DFT results

[r2SCAN0] chalcopyrite CdSnAs2 in I-42d: formation energy per atom = -0.2 eV/atom; vs experimental value: formation enthalpy -60.7 kJ/mol